amorphous In-Ga-Zn oxide (In:Ga:Zn = 1:3:6), O atom (bonded to 2 Ga and 1 Zn; 2.66 Å from the defect) at an O vacancy holding two H (charge +2; as one H on metal and a hydroxyl; the missing O was bonded to 4 Zn; nearest metals Zn at 1.8 Å, Zn at 2.1 Å, Zn at 2.7 Å, Zn at 2.9 Å and Ga at 3.5 Å)
functional: r²SCAN
remark: such values missed their lab check; a learned potential made the glass
C_Q(¹⁷O): 5.71 MHz
quadrupole asymmetry parameter η: 0.31

amorphous phase of In-Ga-Zn-O with 2:1:3 cation stoichiometry, O atom (bonded to 1 In and 2 Zn; to 1 In and 3 Zn without the defect; 3.09 Å from the defect) at an O vacancy (charge +2; the missing O was bonded to 2 In and 2 Zn; nearest metals In at 2.3 Å, In at 2.6 Å, Zn at 2.7 Å, Zn at 3.0 Å and Zn at 3.1 Å)
functional: HSE06 on r2SCAN geometries
remark: such values missed their lab check; a learned potential made the glass
C_Q(¹⁷O): 5.31 MHz